Calculated properties

molybdenum mononitride (Pnma), B(i) diffusion, B substitutional on a N site by kick-out in the ground state, highest saddle of 3D migration, B coordinated by 2 N | r²SCAN | minimum B-N distance: 1.43 Å | d(B–nearest ideal N site): 1.26 Å | boron hopping distance: 1.23 Å